Calculated properties

When a 2D form of MnS2 (manganese disulfide) (2L, parallel orientation, S eclipsing S) is calculated with r²SCAN, the electron affinity is 5.54 eV.
We ran PBEsol+D3(BJ) on a 2D form of Bi2S3 (bismuth sulfide) (180°-twisted bilayer, S-on-Bi stacking) and found that its electron affinity is 5.17 eV.
When a 2D form of BiSbSe2Te (180°-twisted bilayer, Se-on-Te stacking) is calculated with revPBE+D3(BJ) (remark: doubtful), the electron affinity is 4.43 eV.
When a 2D form of SbGaSe2S (180°-twisted bilayer, Se-on-S stacking) is calculated with PBE+D3(BJ) (remark: doubtful), the electron affinity is 4.88 eV.
We ran rev-vdW-DF2 on a 2D form of CdCl2 (cadmium chloride) (2L, parallel orientation, Cl eclipsing Cl) and found that its electron affinity is 4.50 eV.
We ran rSCAN on a sheet of WSSe (two layers, turned 180°, S over Se) (remark: doubtful) and found that its electron affinity is 3.38 eV.
When a 2D form of GeSb2S4 is calculated with PBE+SOC (remark: doubtful), the electron affinity is 5.05 eV.
We ran LDA on a 2D form of BiSbS3 and found that its electron affinity is 5.35 eV.
We ran LDA on a 2D form of Bi2Se2Te (2L, parallel orientation, Se eclipsing Se) and found that its electron affinity is 5.11 eV.
We ran r²SCAN on a sheet of ZrS2 (two layers, turned 180°, S over S) and found that its electron affinity is 5.44 eV.
We ran PBE+D3 on a sheet of Sb2SSeTe (two layers, parallel, Te over S) (remark: doubtful) and found that its electron affinity is 5.64 eV.
We ran PBE+D3(BJ) on a 2D form of MoS2 (molybdenum disulfide) (2L, θ = 180°, S-over-hollow registry) and found that its electron affinity is 4.18 eV.
When a 2D form of MoTe2 (molybdenum ditelluride) (180°-twisted bilayer, Te-on-Mo stacking) is calculated with r²SCAN, the electron affinity is 3.89 eV.
When a sheet of BiSbTe3 (two layers, turned 180°, Te over a deeper Te) is calculated with PBE+D3(BJ) (remark: doubtful), the electron affinity is 4.21 eV.
When a sheet of PbCl2 (two layers, parallel, Cl over Pb) is calculated with GGA-PBEsol, the electron affinity is 4.34 eV.
When a 2D form of MoSe2 (molybdenum diselenide) (2L, θ = 180°, Se-over-hollow registry) is calculated with r²SCAN, the electron affinity is 3.98 eV.